Simulation summary

crystal  system  functional  remark  result
OH-functionalized amorphous SiO$_{2}$ (4.1 groups/nm²)  reaction O-H* + O-Ti(C5H5)(NMe2)2* → (O)2Ti(C5H5)(NMe2)* + HNMe2 (later ligand exchange; following O-H* + TiCp(NMe2)3 → O-Ti(C5H5)(NMe2)2* + HNMe2; the grafted Ti is bonded to one O of the surface), 1.45 nm² cell  r2SCAN+rVV10  one patch of a glass that a learned potential made  Ti–O interatomic distance for the new bond in the product structure 1.87 Å
surface-hydroxylated m-HfO$_{2}$($\bar{1}$11) (2.3 OH_t and 2.3 OH_br per nm²)  surface Hf atom (bonded to 6 O, and to O of the adsorbate; 1.9 Å below the adsorbate-free surface's top heavy atom; one of 4 alike) beside intact adsorbed Cr(CO)6, coverage 0.76 per nm²  r2SCAN+rVV10  a bond of the surface opens  min. Hf-O bond distance 2.01 Å; max. Hf-O bond distance 2.25 Å; length of the Hf-O bond to the adsorbed species 2.46 Å